Simulation summary

A surface Zn atom (bonded to 3 O; 3.0 Å below the surface's top heavy atom) of bare amorphous InGaZnO4 was studied in r2SCAN ΔSCF on r2SCAN+rVV10 geometries (remark: its lab check passed, but had no case like this; one small patch, and a learned potential made the glass; its calibration, in a metal, may not carry over), where its Zn 2p3/2 photoelectron peak position on a vacuum-referenced binding-energy scale calibrated with one experimental line equals 1027.48 eV.